ωB97M-V/SMD//B3LYP-D4 gives Ga-N bond cleavage in Ga(OH)2(H2O)-NHGa(OH)2(H2O) by (COOH)2(aq), with Ga(OH)2(H2O)-NHGa(OH)2(H2O) as a model cluster for GaN (3 additional explicit waters, etchant concentration 1 mol/L, via initial coordination of the entering group to the metal) (remark: this method missed its lab check; the change with temperature is unreliable; rough, as its top isn't a saddle; the metal has fewer neighbors than in many solids, so may react far more easily than its film; the metal may hold too few waters; ωB97M-V's barriers on metals are below measured ones; forms with a further bridge, which can be much lower, were left out) an activation free energy at 80 °C (largest rise from the reactants or any earlier minimum) of 76.4 kJ mol⁻¹ and a log10(k_Eyring/s⁻¹) per bond at 80 °C with 1 mol/L etchant of 1.6.
r²SCAN+rVV10 gives Sr:ZrO2, monoclinic P21/c, with Sr on 3.12% of cation sites, compensating V_O on 1.56% and uncompensated V_O on 3.12% of O sites (relaxed lattice parameters and positions (zero stress), one Zr31SrO61 SQS, no configurational averaging) a Bader charge of Sr (average) of 1.52 e, a Bader charge of Zr (average) of 2.60 e and a Bader charge of O (average) of -1.35 e.
optB88-vdW//rev-vdW-DF2 predicts that the reaction Rh(C2H4)2(acac)* → Rh(C2H4)2* + acac* on Rh(111) precovered with 10.2 Si per nm² (1.57 nm² cell, acac: acetylacetonate) (remark: the same calculation in rev-vdW-DF2 missed its lab check on clean surfaces' barriers; the saddle has no imaginary mode on a rigid slab; the surface itself rearranges) has an energy of the activated complex relative to the reactant in the gas phase of -3.73 eV.
LC-ωPBE-D3(BJ)/SMD//B3LYP-D4 predicts that aqueous-phase acidic hydrolysis of the silicon–nitrogen bond by H3O⁺ in silicon nitride modeled as the SiF3-N(SiH3)2 cluster (with 2 extra explicit water molecules and 1 M etchant, via an associative route) (remark: this method missed its lab check) has a reactant-complex free energy at 25 °C, referenced to the free reactants of 36.2 kJ mol⁻¹, a relative Gibbs energy of TS1 (Si-O formation, 25 °C, separated reactants taken as zero) of 66.1 kJ mol⁻¹, a free energy of intermediate 1 (adduct) at 25 °C with respect to the separated reactants of 61.6 kJ mol⁻¹, a Gibbs energy ΔG of transition state 2 (transfer of hydrogen) relative to the infinitely separated reactants at 25 °C of 70.6 kJ mol⁻¹, a ΔG of the second intermediate vs. separated reactants (adduct, 25 °C) of 35.1 kJ mol⁻¹ and a ΔG(separated reactants → adduct IM3) at 25 °C of 30.0 kJ mol⁻¹.
DD-r²SCAN gives Zn on Al's site next to Zr on Al's site in wurtzite AlN in P63mc (in its lowest form at each charge) (remark: not checked against measurements) a lowest eigenvalue of the elastic dipole tensor in charge state 0 (positive for lattice expansion) of 12.2 eV, a second-largest principal component of the elastic dipole tensor for charge state 0 (positive if the defect expands the lattice) of 18.6 eV and a highest principal component of the elastic dipole tensor, P_max (charge state 0, positive for expansion of the host) of 19.3 eV.
PBE0-D3(BJ)/SMD//B3LYP-D4 predicts that the aqueous cleavage of the Si-O bond of Si(OSi(OH)3)2(OH)-OSi(OH)3 (a cluster model of SiO2) by water (helped by H3PO4) (with 3 extra explicit water molecules and 1 M etchant, via an associative route) (remark: this method missed its lab check; the change with temperature is unreliable) has a log10(k_Eyring/s⁻¹) per bond at 80 °C with 1 mol/L etchant of -0.5 and a log10(k_Eyring/s⁻¹) per bond at 160 °C with 1 mol/L etchant of -0.5.
optB88-vdW//rev-vdW-DF2 predicts that O2* → 2 O* on CO-precovered Ir(111) (7.8 CO/nm²) (in-plane cell area 1.03 nm²) (remark: the same calculation in rev-vdW-DF2 missed its lab check on clean surfaces' barriers) has an energy barrier for the surface reaction from the adsorbed initial state of 0.13 eV, a transition-state energy relative to the separately adsorbed products of 2.26 eV and a change in transition-state energy from the clean surface, with both energies relative to the gas of 0.31 eV.
LAK on r²SCAN geometries predicts that the metal with the most spin at an O vacancy holding one H (charge 0; with one electron trapped on metals) in amorphous phase of In-Ga-Zn-O with 1:1:4 cation stoichiometry (remark: not checked against measurements; a learned potential made the glass; the isotropic part lacks core polarization; such forms are almost never the stable ones; some sites may ionize in a larger cell; some sites have a separate and much higher structure than the next lower charge's) has an isotropic hyperfine coupling constant of ¹¹⁵In, mean over 4 sites where the atom is In of 5412 MHz, a Fermi-contact term of the ¹¹⁵In hyperfine interaction (lowest value among 4 sites where that atom is In) of 2395 MHz, an A_iso(¹¹⁵In) (max. of 4 sites where that metal is In) of 7602 MHz, a 1σ of the ¹¹⁵In Fermi-contact hyperfine coupling across 4 sites where that is In of 2281 MHz, a site-averaged isotropic hyperfine coupling constant of ⁶⁹Ga over 5 sites where that is Ga of 1894 MHz and a lowest isotropic hyperfine constant a_iso for ⁶⁹Ga of 5 sites where that is Ga of 1222 MHz.
r²SCAN+rVV10 predicts that the etch step *PdBr + *Br → PdBr2(g) (the Pd is an adatom, and takes Br from the terrace) on Pd(111) with 1.0×10¹⁴ Br/cm² on its terrace (surface area of 1.05 nm² per cell) (remark: not checked against measurements; a higher saddle may lie on the way; another form of the site takes a further ligand with no barrier; r2SCAN+rVV10's magnetism here may be an artefact; the open-shell product is less sure; the saddle may be that of another motion) has a largest cumulative energy rise from any state to a later one on the reaction and desorption pathway of 4.43 eV.
ωB97M-V//ωB97X-D3(BJ) gives the reactant complex of the gas-phase ligand exchange Co(tmeda)Cl2 + Al(CH3)3 → Co(tmeda)(CH3)Cl + Al(CH3)2Cl (quartet; tmeda: tetramethylethylenediamine) (remark: not checked against measurements) an enthalpy minus the summed enthalpies of the isolated reactants, all at 298 K of -73.4 kJ mol⁻¹.
DLPNO-CCSD(T)/CBS//B3LYP-D4 plus ωB97M-V/SMD solvation gives the aqueous cleavage of the Si-O bond of Si(OH)3-OH by water (helped by NH4⁺) (with 3 extra explicit water molecules and 1 M etchant, via an associative route) (remark: this method missed its lab check) an activation free energy at 25 °C (largest rise from the reactants or any earlier minimum) of 99.3 kJ mol⁻¹ and a log10(k_Eyring/s⁻¹) per bond at 25 °C with 1 mol/L etchant of -4.6.
r²SCAN predicts that a Ga atom (bonded to 4 O and 1 H; to 4 O without the defect; 1.84 Å from the defect) at an O vacancy holding two H (charge 0; as two H on metals; the missing O was bonded to 1 In, 1 Ga and 2 Zn; nearest metals Zn at 1.9 Å, Zn at 2.0 Å, In at 2.2 Å, Ga at 2.3 Å and Ga at 3.6 Å) in amorphous phase of In-Ga-Zn-O with 1:4:1 cation stoichiometry (remark: such values missed their lab check; a learned potential made the glass; includes a lasting rearrangement of the glass) has a quadrupole interaction constant C_Q of the ⁷¹Ga nucleus of -13.6 MHz and an EFG tensor asymmetry of 0.54.
PBEsol on r²SCAN geometries predicts that Nb-for-Mo substitution in amorphous MoN (mean of the per-site values) (remark: not checked against measurements; a learned potential made the glass) has a formation energy of the substitutional atom, bulk Nb and Mo references of -1.06 eV.
HSE06 on r²SCAN geometries predicts that an O atom (bonded to 2 In and 2 Zn; 3.73 Å from the defect) at an O vacancy (charge +2; the missing O was bonded to 2 In and 2 Zn; nearest metals In at 2.3 Å, In at 2.5 Å, Zn at 2.5 Å, Zn at 2.7 Å and Zn at 2.8 Å) in amorphous phase of In-Ga-Zn-O with 5:1:3 cation stoichiometry (remark: such values missed their lab check; a learned potential made the glass; includes a lasting rearrangement of the glass) has a nuclear quadrupole coupling constant C_Q of ¹⁷O of -1.69 MHz.
r²SCAN predicts that interstitial Fe in ferroelectric LiNbO3 in R3c has a Bader charge on Fe for defect charge state q = +6 of 1.95 e and a Bader charge on Fe for defect charge state q = -2 of 1.09 e.
r²SCAN gives O vacancy in the vicinity of the a-HfO2/a-La2O3 interface (site in the amorphous La2O3 film, 4.5 Å off interface 2, CN = 4 (La)) (remark: one site in one model; a lower electronic state wasn't relaxed; not converged with the cell's size; a lower structure may be missing; the same calculation in HSE06 missed its lab check) an effective correlation energy U (negative for negative-U behavior), charge state +1 of 0.91 eV.
HSE06 ΔSCF on r²SCAN geometries gives a scandium substitutional on magnesium complexed with a nitrogen substitutional on oxygen in magnesium monoxide (charge 0, atom: Sc with 1 N at 2.00 Å and 5 O at 2.14 to 2.22 Å, part of the defect) (remark: such values missed their lab check, which had only other elements) a Sc 2p core-level binding energy shift relative to substitutional Sc on the Mg site in charge state +1 of -1.59 eV.
r²SCAN predicts that an yttrium vacancy complexed with a zinc substitutional on yttrium in cubic yttrium(III) oxide (at the lowest point of the migration energy curve) (remark: the pair may not be bound; a rival form or path lies close; an unsure charge correction; not checked against measurements) has a relaxation volume in charge state -4 with the Fermi level at the valence band maximum of 12.6 Å3 and a relaxation volume for q = -4, E_F at the CBM of -4.8 Å3.
r²SCAN gives interstitial H paired with Cu substituting for Ru in elemental ruthenium in #194 (96-site supercell, pair separation 1.89 Å, 4 common host neighbors, H coordinated by 5 Ru) (remark: not checked against measurements) a binding energy E_b (positive values indicate an attractive interaction) of 0.063 eV.
PBEsol on rescaled r²SCAN geometries gives a freestanding 3.11 nm thick membrane with (110) surface orientation, made of copper dialuminide in #140 (29-layer slab, Al-terminated on both sides, outermost Al–Al interlayer spacing 1.35 Å before relaxation, ordered N adlayer on the top surface at 4.9 atoms/nm²) (remark: this method missed its lab check on elements' work functions) an average work function of the top and bottom surfaces of 4.50 eV.
r²SCAN+rVV10 gives a C atom (in C12H10Co2O6; bonded to C, O and Co, and to Al of the surface; one of 2 alike) of reacted dicobalt hexacarbonyl tert-butylacetylene (rearranged) on pristine aluminum (111) substrate (areal coverage of 0.91 per square nanometer) (remark: other products may be lower) a r(C-C) of 1.36 Å, a r(C-O) of 1.40 Å, a r(C-Co) of 1.97 Å, a d(C–Al_surf) of 2.12 Å and a height above the topmost non-hydrogen atom of the adsorbate-free surface of 2.1 Å.
r²SCAN+rVV10 + spin-orbit coupling predicts that Nb_N in free-standing monolayer h-BN (remark: the conduction band edge is a weakly bound state; such values missed their lab check) has a transition level ε(2+/+) measured down from the CBM of 6.88 eV.
transition-state theory on r²SCAN+rVV10 with RPBE's prefactor predicts that a single Rh adatom at an A step (with a square microfacet) of Ni(111) (remark: this method missed its lab check on barriers; only a scale, as the barrier is under 3 kT) has a per-path rate constant for adatom hopping on the terrace at 25 °C of 1.1e+12 s⁻¹, a per-path rate constant for adatom hopping on the terrace at 100 °C of 1.2e+12 s⁻¹, a per-path rate constant for adatom hopping on the terrace at 250 °C of 1.4e+12 s⁻¹ and a per-path rate constant for adatom hopping on the terrace at 400 °C of 1.5e+12 s⁻¹.
HSE06 gives interstitial O near the interface of Al2O3 on cation-terminated In0.5Ga0.5As(001) (6.0 Å into the In0.5Ga0.5As from interface 2, the lower cation-terminated (001) face of In0.5Ga0.5As against Al2O3, bonded to 1 As + 1 Ga + 1 In at charge +2, bonded to 2 Ga + 2 In at charge -2) (remark: one site in one model; one charge is only metastable; its depth differs with its charge; this method missed its lab check; includes rebonding) a trap energy E_T − E_v in In0.5Ga0.5As band-edge reference, vertical transition +1 → 0 of 0.99 eV, a reorganization energy in the final charge state, q = +1 → 0 of 1.14 eV and a ΔQ (+1/0) of 20.9 amu^½ Å.